{"formula": "Ba2O12Si3Te2", "sg": "P213", "case": "temperature: 300", "xc": "r2SCAN meta-GGA", "lattice thermal conductivity along the c axis at room temperature (BTE, r2SCAN) [W/(m·K)]": 1.36}